The (0001) surface of BaNiTeO6 (P312) was studied in HSE06, as a correction to r2SCAN+U (remark: a learned potential puts a cut that couldn't be used 0.21 J/m² lower), where its depth of the HSE06 conduction band minimum below the vacuum level equals 1.67 eV and its ionization energy (HSE06) equals 4.82 eV.
the Zr-Mo-Al compound ZrMoAl6 (P4/mmm) was studied in r2SCAN+rVV10, where its volume per atom equals 15.9 Å³ per atom.
Within derived from HSE06, and from the study of self-trapping (r2SCAN, with the carrier's self-interaction removed), with any spin-orbit correction, beta-TiLi2O3 (C2/c) is found to have a computed self-trapped electron level above the VBM (any SOC correction included in the gap) of 3.05 eV.
Within r2SCAN+U, the strontium copper iron oxide Sr7Cu16FeO24 (Cm) is found to have a ρ_calc of 5.48 g/cc and an energy relative to competing phases of 60 meV atom⁻¹.
Within r2SCANh, SnCd4Ag8Si3S16 (I-4m2) is found to have a computed Eg (with SOC) of 1.80 eV, a ρ_calc of 4.62 g/cc and an energy relative to competing phases of 17 meV atom⁻¹.
the lithium lutetium chloride Li3LuCl6 (C2) was studied in PBE0, where its bandgap calculated with the PBE0 hybrid functional equals 7.60 eV.
InCdPS (R3m) was studied in DFT-r2SCAN, where its volume per atom equals 25.6 Å³ per atom.
Within r2SCAN+rVV10, Ga2GeTe (P-4m2) is found to have a volume per atom of 26.1 Å³ per atom.
Within DFT-r2SCAN, the barium gold germanide Ba3Au4Ge4 (Immm) is found to have a K0 of 61 GPa.
Within DFT-HSE06, the scandium tin oxide Sc2SnO5 (C2/c) is found to have a computed Eg (direct) of 5.12 eV, a computed Eg (with SOC) of 5.12 eV, a ρ_calc of 4.51 g/cc and an energy relative to competing phases of 26 meV atom⁻¹.
the strontium copper vanadium oxide Sr7Cu16VO24 (P1) was studied in r2SCAN+U, where its ρ_calc equals 5.52 g/cc and its energy relative to competing phases equals 116 meV atom⁻¹.
AlZnBS4 (I-4) was studied in r2SCAN+rVV10, where its volume per atom equals 18.5 Å³ per atom.